optB88-vdW//PBE0-D3(BJ) predicts that the gas-phase reaction Zn(N(CH3)2)(C2H5) → ZnH(C2H5) + CH3NCH2 (remark: not checked against measurements) has a reaction enthalpy at 298 K of 95.5 kJ/mol.
PBEsol predicts that a 5-atom Sb cluster on the bare α-Al2O3(0001) surface (not reacted with the substrate) (remark: the same calculation in r2SCAN+rVV10 missed its lab check; the flat form isn't level) has an energy of the heaped or upright form less the flat-lying form of 0.00 eV.
BEEF-vdW on rescaled rev-vdW-DF2 geometries predicts that Ge in place of one Cu atom 1.2 Å below the Cu(110) surface (remark: the same calculation in rev-vdW-DF2 missed its lab check on pure metals) has a Ge-for-Cu substitution energy vs. solid germanium and copper of -0.10 eV and a segregation energy E_seg with respect to the same type of site at a depth of 3.7 Å (negative if this site is favoured) of -0.18 eV.
transition-state theory on optB88-vdW//r²SCAN+rVV10 gives tetrakis(ethylmethylamido)hafnium adsorbed on amorphous SiO2 surface bearing 4.1 OH groups per nm² (1.45 nm² supercell) (remark: not checked against measurements; one patch of a glass that a learned potential made; the slab has a lower form) an Arrhenius desorption activation energy of the intact molecule at 250 °C of 1.59 eV, a log10 of the molecular desorption rate constant in s⁻¹ at 150 °C of 2.9, a log10 of the molecular desorption rate constant in s⁻¹ at 250 °C of 6.6, a log10 of the molecular desorption rate constant in s⁻¹ at 350 °C of 9.0 and a log10 of the molecular desorption rate constant in s⁻¹ at 450 °C of 10.8.
RPBE//rev-vdW-DF2 gives the surface reaction ScCl3(ads) + AlCl2(ads) → AlCl3(ads) + ScCl2(ads) on Al/Sc-terminated Al3Sc(111) (remark: this method puts whole depositions too far uphill) a reaction energy with each species adsorbed separately of 0.91 eV.
PBEsol in Quantum ESPRESSO on r²SCAN+rVV10 geometries predicts that a free-standing (110) film of 4 cation layers cut from non-polar orthorhombic (Pbcn) HfO2 (indexed on a 4.9 × 5.7 × 5.2 Å cell, bare) (remark: not checked against measurements) has a surface energy (mean of both faces) of 1.46 J/m^2.
r²SCAN+rVV10 gives tetragonal HfO2 (P42/nmc) whose cation sites are 3.12% La and 3.12% Al and whose O sites are 1.56% vacant for charge compensation (fully relaxed Hf30LaAlO63 supercell, one special quasi-random structure) (remark: the tetragonal cell is distorted, and is tetragonal only on average) an effective number of nearest neighbors of La of 8.9, a mean bond length at La sites of 2.516 Å, an effective number of nearest neighbors of Hf of 6.7, a mean bond length at Hf sites of 2.134 Å, an effective number of nearest neighbors of Al of 4.5 and a mean bond length at Al sites of 1.861 Å.
rev-vdW-DF2//r²SCAN+rVV10 predicts that the reaction La(acac)2* + F* + Sn(acac)2(g) → La(acac)3* + SnF(acac)(g) at a top La atom (originally bonded to 9 F) on LaF3(0001) facet (1.33 nm² surface cell) (remark: not checked against measurements; a state may be metastable) has a ΔE_uptake of the ligand of 0.31 eV.